Computed values

compound  system  method  remark  result
GaN  Ga-site Al neighboring interstitial N, charge +1, spin 1, about Cs symmetry, nucleus: Ga with 4 N at 1.90 to 1.98 Å, 2.68 Å from the atom with the most spin  r²SCAN on HSE06 geometries  the isotropic part lacks core polarization; in a test radical the isotropic part was over 25% off the all-electron value  ⁶⁹Ga isotropic hyperfine coupling 54.6 MHz; ⁶⁹Ga anisotropic hyperfine parameter b (A∥ = a + 2b) 11.2 MHz
HNEtMe adsorbed on amorphous SiO2 with 4.1 OH per nm²  coverage 0.69 per nm², reacted: C3H10N (with H from the surface, unbound)  r²SCAN+rVV10  this method missed its lab check; one small patch, and a learned potential made the glass; the surface is metastable, as it has a lower form; other products may be lower  energy of reactive adsorption from the gas phase, negative for exothermic adsorption -1.14 eV
rhombohedral InGaZnO4 (R3m) with Sb substituting for 25% of the Ga (3.1×10²¹ dopants per cm³)  crystal with Ga and Zn in separate layers, periodic array of neutral dopants, at the undoped r2SCAN lattice, no spin-orbit coupling  HSE06 on r²SCAN geometries  not checked against measurements  calculated mean energy of the Sb s level in the gap (above the valence band edge) 2.14 eV; calculated bottom of the Sb s level in the gap (above the valence band edge) 1.96 eV; calculated top of the Sb s level in the gap (above the valence band edge) 2.35 eV; filling of the Sb s level in the gap 100 %; share on Sb of the Sb s level in the gap 34 %
wz-Al0.83Sc0.17N with a cation-site La concentration of 8.33%  stress-free, one quasi-random Al36Sc8La4N48 cell  r²SCAN+rVV10  this method missed its lab check  high-frequency dielectric constant perpendicular to the c axis 5.09; ε∞,∥ 5.24
NH3 adsorbed on Mo(110) precovered with 3.6 Br per nm²  1.12 nm² cell  rev-vdW-DF2  this method missed its lab check on clean surfaces  chemisorption or physisorption energy (negative if bound) -1.09 eV; adsorption energy difference from the bare surface (positive if weaker) 0.03 eV
the aqueous oxidation of the Ge-Si bond of Ge(OSiH3)(SiH3)2-SiH3 (a cluster model of SiGe under its native oxide) by peracetic acid  3 further explicit waters, etchant at 1 mol/L, an alternative to the lowest path found, one-step oxidation  r²SCAN-D4/SMD//B3LYP-D4  this method missed its lab check; ωB97M-V's barriers for Ge and SiGe are far above those from measured etch rates  Gibbs free energy barrier at 25 °C (largest rise from the reactants or any preceding minimum) 53.5 kJ/mol
In- and Nb-codoped o-HfO2 (Pca2₁), In at 12.5% and Nb at 12.5% of the cation sublattice  stress-free, one quasi-random Hf24In4Nb4O64 cell, uniform polarization reversal with the polar and spacer layers swapping roles  LDA  not checked against measurements  polarization switching barrier 94.1 meV per formula unit; energy of the polarization-reversed state with respect to the starting state, for a fixed dopant arrangement 0.4 meV per formula unit; spontaneous polarisation along c, taken as half the switched charge 56.8 μC/cm2
dissociation of adsorbed NO into adsorbed N and O on Si-terminated Mo3Si(110)  -  harmonic transition-state theory on optB88-vdW//rev-vdW-DF2  the same calculation in rev-vdW-DF2 missed its lab check on barriers; the saddle has no imaginary mode on a rigid slab  200 °C forward rate constant, log10(k/s⁻¹) 9.6; 300 °C forward rate constant, log10(k/s⁻¹) 10.0; 400 °C forward rate constant, log10(k/s⁻¹) 10.3; log10 of the reverse rate constant in s⁻¹ at 300 °C, per site at unit coverages -8.2